Q: What does HSE06 on r2SCAN geometries give for an O atom (bonded to 2 In, 1 Ga and 1 Zn; 3.03 Å from the defect) at an O vacancy holding one H (charge -1; as H on metal; the missing O was bonded to 1 In, 1 Ga and 1 Zn; nearest metals Ga at 1.5 Å, In at 1.8 Å, Zn at 2.1 Å, In at 3.6 Å and In at 3.6 Å) in amorphous In-Ga-Zn-O (In:Ga:Zn = 2:1:1) (remark: such values missed their lab check; a learned potential made the glass; it may ionize in a larger cell; metals trap two of the electrons, and in HSE06 such forms are almost never as stable as charge +1)?
A: The ¹⁷O C_Q is -0.68 MHz.

Task: estimate the r2SCAN with semicore states result for a Ga atom (bonded to 5 O at 1.83 to 2.06 Å) in amorphous In-Ga-Zn oxide (In:Ga:Zn = 2:3:1) (defect-free, quenched sample 6) (remark: such values missed their lab check; a learned potential made the glass).
Answer: C_Q (e²qQ/h) of ⁷¹Ga -7.1 MHz